Calculated properties

AlGeTaO6 [P42nm], +3% uniaxial strain along [001]
functional: DFT-PBEsol
directional harmonic mean hole mass ⟨1/mh*⟩⁻¹: 1.569 m0
strain-induced change in total energy: 10.53 meV atom⁻¹
σ (uniaxial, tension positive): 11.26 GPa

Pt3Ir2Al [Cmmm]
functional: DFT-HSE06
V/N: 14.5 A^3/atom